{"formula": "a-In-Ga-O (cation ratio In:Ga = 1:2)", "case": "Ga atom (bonded to 5 O; 3.47 Å from the defect) at an O vacancy holding two H (charge 0; as two H on metals; the missing O was bonded to 1 In and 2 Ga; nearest metals Ga at 1.9 Å, In at 2.4 Å, In at 3.1 Å, Ga at 3.3 Å and Ga at 3.4 Å)", "xc": "r²SCAN", "remark": "not checked against measurements; a learned potential made the glass; includes a lasting rearrangement of the glass; with the core hole its sign may differ", "initial-state Ga 1s core-level shift (CLS) from the mean Ga binding energy in the defect-free film [eV]": 0.02, "initial-state Ga 1s core-level binding energy shift relative to the same atom in the defect-free structure [eV]": 0.02}
{"formula": "Ga2O3 in the amorphous state", "case": "Ga atom (bonded to 5 O; to 4 O without the defect; 2.97 Å from the defect) at interstitial H (charge -1; as a hydroxyl; nearest metals Ga at 2.5 Å, Ga at 2.5 Å, Ga at 2.8 Å, Ga at 3.0 Å and Ga at 3.0 Å)", "xc": "r²SCAN", "remark": "not checked against measurements; a learned potential made the glass; metals trap two of the electrons, and in HSE06 such forms are almost never as stable as charge +1; includes a lasting rearrangement of the glass; without the cell's charged background, about 0.2 eV higher per unit of positive charge; with the core hole its sign may differ", "initial-state Ga 1s core-level shift (CLS) from the mean Ga binding energy in the defect-free film [eV]": -0.69, "initial-state Ga 1s core-level binding energy shift relative to the same atom in the defect-free structure [eV]": -0.44}